First-principles data

Crystal & Space group & Method & ΔHf [eV per atom] & experiment \\
\hline
KCuZnTe₂ & Cm & r2SCAN+rVV10 & -0.62 & - \\
Fe7SnN2 & P4/mmm & DFT (r2SCAN) & 0.02 & - \\
CaNi₂Al & Pmma & r2SCAN+rVV10 & -0.28 & - \\
Hf₂TlC MAX phase & - & DFT (r2SCAN) & -0.72 & - \\
Cs₆OCl₄ & R3̄c & hybrid DFT (HSE06) & -1.78 & - \\
InAsSe & Pbam & DFT (r2SCAN) & -0.45 & - \\
HgNb₂O₆ & C2/m & DFT (r2SCAN) & -2.34 & - \\
Ba₃FeNb₂O₉ & P3̄m1 & DFT (r2SCAN) & -2.98 & - \\
Ga₂VO₄ & P4₁22 & r2SCAN+U & -2.19 & - \\
TaFe & R3̄m & DFT (r2SCAN) & -0.09 & - \\
Nd₂Ti₃O₈I₂ & Pbcn & r2SCAN+rVV10 & -3.14 & - \\
KIO2F2 & Pca21 & DFT (r2SCAN) & -1.55 & formation enthalpy -876.6 kJ/mol (single crystal, 298 K) \\